| Crystal | Symmetry | Theory | Modulus of rigidity (G) [GPa] | Elastic modulus [GPa] |
|---|---|---|---|---|
| AlCuTi | #38 | r2SCAN meta-GGA | 90 | 219 |